Simulation summary

Calculations on C4H12Ag2N4O8Pt (P2_1/c, No. 14) with rVV10 yield a CBM effective mass of 1.78 m_e.
With r²SCAN, we obtain for Hf4BC3 (Pm-3m, No. 221) an average DOS within approximately ±0.2 eV of the Fermi level of 0.254 states/eV per atom.
With PBEsol, we obtain for YCoZn4 (F-43m) (at 7.5 GPa) a CBM effective mass of 0.82 m_e.
With PBEsol, we obtain for Sc6WO12 (R-3) (+2.4% biaxial strain in the (0001) plane) an average in-plane normal stress (+ tensile, − compressive) of 6.781 GPa.